Simulation summary

In2YNdO6 (No. 157) was studied in HSE06 (remark: 4f levels left out), where its calculated E_gap equals 3.6 eV.